DFT results

| crystal | symmetry | theory | estimated depth of Eu²⁺'s 5d level below the conduction band [eV] |
|---|---|---|---|
| Sr3AlO4F | I4/mcm | r2SCAN+U, at the ground state's structure | 0.78 |
| SrGeF6 | R-3m | r2SCAN+U, at the ground state's structure | -0.38 |